Computed values

Q: What does PBEsol ΔSCF on r2SCAN+rVV10 geometries give for a C atom (bonded to H and 2 C; one of 4 alike) of intact adsorbed benzotriazole on surface-fluorinated (1̄11)-oriented monoclinic HfO₂ (fluorine areal density 18.3 nm⁻²) (surface coverage 0.76 nm⁻²) (remark: not checked against measurements; the surface is metastable, as it has a lower form; a bond of the surface opens)?
A: The core-level C 1s binding-energy shift (relative to C bonded to H and 2 C in gaseous benzotriazole, a mean over 4 such atoms) is 1.00 eV.

Task: estimate the HSE06 ΔSCF on r2SCAN+rVV10 geometries result for a C atom (bonded to 3 H and C; one of 3 alike) of intact adsorbed tBuCOOH on dried amorphous SiO2, with strained, exposed Si and 1.4 free OH per nm² (coverage 0.69 per nm²) (remark: not checked against measurements; one small patch, and a learned potential made the glass; the surface is metastable, as it has a lower form; at best metastable, as a reacted form is lower).
Answer: core-level C 1s binding-energy shift (relative to C bonded to 3 H and C in gaseous tBuCOOH, a mean over 3 such atoms) 0.62 eV